crystal; case; method; remark; result
6-atom Mo cluster on CH3-terminated Si(111), with one CH3 per top-layer Si atom; most favorable stacked or standing-up configuration; r2SCAN+rVV10; -; "minimum Mo–Mo distance within the cluster 2.17 angstrom; nearest-neighbour distance to surface H 2.14 angstrom; net Bader charge of the cluster 0.19 e; net spin magnetization of the cluster by Hirshfeld partitioning 0.0 Bohr magnetons; adhesion energy relative to the free cluster frozen in its supported geometry (positive = bound) 1.53 eV"
Mo_6 supported on β-Si3N4 (10-10) with 4.5 NH2 per nm² and 4.5 NH per nm²; most favorable lying-down configuration; r2SCAN+rVV10; a lower flat form between the capping groups may have been missed; "minimum Mo–Mo distance within the cluster 2.14 angstrom; nearest-neighbour distance to surface N 2.26 angstrom; net Bader charge of the cluster 0.14 e; net spin magnetization of the cluster by Hirshfeld partitioning 0.1 Bohr magnetons; adhesion energy relative to the free cluster frozen in its supported geometry (positive = bound) 3.86 eV"
cluster of 2 molybdenum atoms on a silanized, (101)-oriented α-cristobalite SiO2 substrate with 2.4 trimethylsilyloxy and 2.4 OH groups per square nanometre; most favorable stacked or standing-up configuration; r2SCAN+rVV10; "may include a change of the surface itself; an atom lies within the surface"; "minimum Mo–Mo distance within the cluster 2.00 angstrom; nearest-neighbour distance to surface H 2.44 angstrom; net Bader charge of the cluster 0.26 e; net spin magnetization of the cluster by Hirshfeld partitioning 0.1 Bohr magnetons; adhesion energy relative to the free cluster frozen in its supported geometry (positive = bound) 0.93 eV"